Calculated properties

r2SCAN+rVV10 gives the (010) facet of Ba1 Nb1 O3 (space group Cmcm) a workfunction of 1.6 eV.
r2SCAN predicts that the (110) surface of Li8MgNi (space group P4mm) has a workfunction of 3.2 eV.
r2SCAN gives the (10-11) facet of Th1 Zr2 (space group P6/mmm) a workfunction of 3.5 eV.
r2SCAN predicts that the (10-10) facet of Al2 Ge2 Hf1 (space group P-3m1) has a workfunction of 4.5 eV.